Within ωB97X-D3(BJ), the saddle point for the gas-phase WOCl4 + HI → WOCl3I + HCl protonolysis reaction (singlet pathway) is found to have a H-Cl distance (forming bond) of 1.50 Å and a H-Cl Mayer bond order (forming bond) of 0.51.
the reactant complex of the gas-phase reaction HfCpCl3 + HOSiH2OSiH2OH → Hf(OSiH2OSiH2OH)CpCl2 + HCl (singlet; second reactant: a molecular model of a pair of neighbouring silanols; surface modeled: silica) was studied in ωB97X-D3(BJ), where its H-Cl distance (bond that the reaction forms) equals 2.34 Å and its H-Cl Mayer bond order (bond that the reaction forms) equals 0.06.